DFT results

[HSE06-D3(BJ)//r2SCAN+rVV10] amorphous HfOF2, reaction Hf(CO)2* + 4 F* → Hf vacancy + HfF4(CO)2(g) at a top Hf atom (originally bonded to 6 F), 1.39 nm² cell (remark: not checked against measurements; a state may be metastable; one site of one small amorphous model): desorption energy of the etch product = 2.70 eV
[RPBE//r2SCAN+rVV10] (10-14) surface of NiCl2 with one extra NiCl2 unit, reaction Ni(NMe2)2* → Ni(NMe2)2(g) at the added Ni atom (originally bonded to 4 Cl), 1.44 nm² slab cell (remark: not checked against measurements; its electronic state is in doubt): desorption energy of the etch product = 0.05 eV